| compound | case | method | result |
|---|---|---|---|
| gaseous SnMe(OH)3 | name: trihydroxo(methyl)tin | ωB97X-D3(BJ) | net Hirshfeld charge on the Sn atom 0.74 e; net Hirshfeld charge on the Me ligand -0.03 e; Hirshfeld charge on each OH ligand -0.24 e |
| gaseous SnMe2(CF3)⁻ | singlet, anion of: dimethyl(trifluoromethyl)tin | ωB97X-D3(BJ) | net Hirshfeld charge on the Sn atom -0.02 e; Hirshfeld charge on each CH3 ligand -0.28 e; q_Hirshfeld(CF3) -0.41 e |
| gaseous SnCl3(NiPr2)⁻ | doublet, anion of: trichloro(diisopropylamido)tin | ωB97X-D3(BJ) | net Hirshfeld charge on the Sn atom 0.40 e; lowest Hirshfeld (stockholder) charge at any one chlorine centre -0.37 e; highest Hirshfeld charge on any Cl atom -0.31 e; Hirshfeld charge on the diisopropylamido ligand -0.36 e; Sn Hirshfeld spin population 0.45; lowest Hirshfeld spin population on a single Cl atom 0.07 |
| gaseous Sn(iPr)(NMe2)2⁺ | singlet, cation of: bis(dimethylamido)(isopropyl)tin | ωB97X-D3(BJ) | net Hirshfeld charge on the Sn atom 0.75 e; q_Hirshfeld(iPr) 0.15 e; Hirshfeld group charge per coordinated dimethylamide 0.05 e |
| gaseous SnMe2(OH)2⁻ | doublet, anion of: dihydroxodimethyltin | ωB97X-D3(BJ) | net Hirshfeld charge on the Sn atom 0.28 e; least positive partial charge on a single methyl ligand from Hirshfeld population analysis -0.25 e; highest Hirshfeld charge on any one methyl ligand -0.24 e; Hirshfeld charge on each OH ligand -0.39 e; Sn Hirshfeld spin population 0.56; lowest spin population on any one methyl ligand from Hirshfeld analysis 0.03 |
| gaseous SnH2(vinyl)⁻ | singlet, anion of: dihydrido(vinyl)tin | ωB97X-D3(BJ) | net Hirshfeld charge on the Sn atom -0.23 e; Hirshfeld charge per terminal H on the central Sn atom -0.19 e; Hirshfeld charge on the vinyl group -0.38 e |
| gaseous Sn(OH)2 | name: dihydroxotin | ωB97X-D3(BJ) | net Hirshfeld charge on the Sn atom 0.51 e; minimum Hirshfeld fragment charge q(OH) of one hydroxo ligand -0.26 e; most positive Hirshfeld fragment charge of a hydroxo (OH) ligand -0.25 e |
| gaseous SnMeBr⁺ | doublet, cation of: bromo(methyl)tin | ωB97X-D3(BJ) | net Hirshfeld charge on the Sn atom 0.80 e; net Hirshfeld charge on the Me ligand 0.17 e; net Hirshfeld charge on the Br atom 0.03 e; Sn Hirshfeld spin population 0.51; Hirshfeld spin population of the methyl group 0.36; Br Hirshfeld spin population 0.14 |
| gaseous SnMe2(NH2)⁻ | singlet, anion of: amidodimethyltin | ωB97X-D3(BJ) | net Hirshfeld charge on the Sn atom -0.02 e; least positive partial charge on a single methyl ligand from Hirshfeld population analysis -0.33 e; highest Hirshfeld charge on any one methyl ligand -0.31 e; total Hirshfeld charge of the coordinated NH2 group -0.35 e |
| gaseous SnCl4(PH3) | name: tetrachloro(phosphine)tin | ωB97X-D3(BJ) | net Hirshfeld charge on the Sn atom 0.49 e; lowest Hirshfeld (stockholder) charge at any one chlorine centre -0.20 e; highest Hirshfeld charge on any Cl atom -0.17 e; Hirshfeld charge of the phosphine ligand 0.24 e |
| gaseous SnCl4(SMe2) | name: tetrachloro(dimethyl sulfide)tin | ωB97X-D3(BJ) | net Hirshfeld charge on the Sn atom 0.48 e; lowest Hirshfeld (stockholder) charge at any one chlorine centre -0.21 e; highest Hirshfeld charge on any Cl atom -0.18 e; Hirshfeld charge on the dimethyl sulfide ligand 0.27 e |
| gaseous SnH2(NMe2) | name: (dimethylamido)dihydridotin | ωB97X-D3(BJ) | net Hirshfeld charge on the Sn atom 0.30 e; Hirshfeld charge per terminal H on the central Sn atom -0.09 e; net Hirshfeld charge on the dimethylamide ligand -0.12 e; Sn Hirshfeld spin population 0.61; Hirshfeld spin population on each terminal H atom bonded to the central Sn 0.08; NMe2 Hirshfeld spin population 0.24 |
| gaseous SnH(CF3)⁻ | doublet, anion of: hydrido(trifluoromethyl)tin | ωB97X-D3(BJ) | net Hirshfeld charge on the Sn atom -0.35 e; net Hirshfeld charge on the H atom -0.18 e; q_Hirshfeld(CF3) -0.46 e; Sn Hirshfeld spin population 0.91; H Hirshfeld spin population 0.02; Hirshfeld ρ_spin(CF3) 0.07 |
| gaseous SnHBr | name: bromohydridotin | ωB97X-D3(BJ) | net Hirshfeld charge on the Sn atom 0.36 e; net Hirshfeld charge on the H atom -0.13 e; net Hirshfeld charge on the Br atom -0.23 e |
| gaseous SnMeEt | name: ethyl(methyl)tin | ωB97X-D3(BJ) | net Hirshfeld charge on the Sn atom 0.35 e; net Hirshfeld charge on the Me ligand -0.18 e; total Hirshfeld charge of the C₂H₅ ligand -0.17 e |
| gaseous Sn(SiMe3)Cl3 | name: trichloro(trimethylsilyl)tin | ωB97X-D3(BJ) | net Hirshfeld charge on the Sn atom 0.41 e; Hirshfeld charge on the trimethylsilyl ligand 0.22 e; Hirshfeld charge q(Cl) per atom -0.21 e |